crystal, case, functional, remark, result
gaseous GeCl2, name: germanium dichloride, ωB97M-V//ωB97X-D3(BJ), not checked against measurements, adiabatic ionisation potential (AIP) 10.13 eV; vertical electron affinity (VEA) 1.13 eV; adiabatic electron affinity (AEA) 1.42 eV; anion VDE 1.63 eV
gaseous RhI4, name: rhodium tetraiodide, B2GP-PLYP-D3(BJ)//ωB97X-D3(BJ), not checked against measurements; a ground state's spin is unsure, adiabatic ionization energy (rearranged cation) 9.03 eV; adiabatic electron affinity (AEA) 3.88 eV
gaseous BHI2, name: diiodoborane, B2GP-PLYP-D3(BJ)//ωB97X-D3(BJ), not checked against measurements, adiabatic ionization energy (rearranged cation) 9.35 eV; vertical electron affinity (VEA) 0.58 eV; adiabatic electron affinity (AEA) 0.93 eV; anion VDE 1.64 eV
gaseous RhOCl, name: chlorooxorhodium, CCSD(T)//ωB97X-D3(BJ), not checked against measurements; a ground state's spin is unsure; spin-contaminated, adiabatic ionisation potential (AIP) 9.95 eV
gaseous Ni(OMe)2, name: dimethoxonickel, ωB97M-V//ωB97X-D3(BJ), not checked against measurements; a ground state's spin is unsure, adiabatic ionisation potential (AIP) 9.17 eV
gaseous RuCl2(CO)2, name: dicarbonyldichlororuthenium, ωB97M-V//ωB97X-D3(BJ), not checked against measurements; a ground state's spin is unsure, adiabatic ionisation potential (AIP) 9.38 eV
gaseous (CF3)2CCH, -, ωB97M-V//ωB97X-D3(BJ), not checked against measurements, adiabatic ionisation potential (AIP) 9.58 eV
gaseous AlH2I, name: dihydridoiodoaluminium, r²SCAN-D4//ωB97X-D3(BJ), -, adiabatic ionisation potential (AIP) 9.45 eV
gaseous Mn(OH)(CO)3, name: tricarbonyl(hydroxo)manganese, B2GP-PLYP-D3(BJ)//ωB97X-D3(BJ), not checked against measurements, adiabatic ionisation potential (AIP) 7.93 eV
gaseous CrO2I2, name: diiododioxochromium, B2GP-PLYP-D3(BJ)//ωB97X-D3(BJ), not checked against measurements; the double hybrid and the other functionals disagree; spin-contaminated, adiabatic ionization energy (rearranged cation) 11.00 eV; adiabatic electron affinity (AEA) 1.06 eV
gaseous RhFCl2, name: dichlorofluororhodium, ωB97M-V//ωB97X-D3(BJ), not checked against measurements; a ground state's spin is unsure, adiabatic ionisation potential (AIP) 10.65 eV; adiabatic electron affinity (AEA) 4.01 eV; anion VDE 4.88 eV
gaseous SiBr, name: bromosilylidyne radical, r²SCAN-D4//ωB97X-D3(BJ), -, adiabatic ionisation potential (AIP) 7.42 eV